Computed values

Compound & Symmetry & Case & Theory & Remark & E_surf [J/m²] \\
\hline
Re2B3(20-21) slab & P63/mmc, no. 194 & - & DFT-r2SCAN & - & 3.58 \\
KCaBr3 & Pnma & (100) surface & r²SCAN+rVV10 & - & 0.36 \\
CaCoAsH(101) slab & P4/nmm, no. 129 & - & DFT-r2SCAN & - & 0.96 \\
MgZnS2 & Pna21 & (120) surface & DFT-r2SCAN & - & 0.56 \\
Ba3In2O6(110) slab & I4/mmm, no. 139 & - & DFT-r2SCAN & - & 0.93 \\
La3Au9In2(001) slab & Immm, no. 71 & - & DFT-r2SCAN & - & 0.92 \\
As3TeSe6(10-3) slab & P21/m, no. 11 & - & r²SCAN+rVV10 & perhaps lowered by a distortion & 0.21 \\
Ta4MoC4(001) slab & I4/m, no. 87 & - & DFT-PBEsol & - & 2.22 \\
GaAlN2 & Pna21 & (100) surface & r²SCAN+rVV10 & - & 2.35 \\
NaPd3B(10-12) slab & P6/mmm, no. 191 & - & DFT-r2SCAN & - & 1.29 \\
BaPdAl(100) slab & Pbcm, no. 57 & - & DFT-r2SCAN & - & 0.28 \\
NiAuSn2(10-10) slab & P-3m1, no. 164 & spin-restricted & DFT-r2SCAN & - & 0.93 \\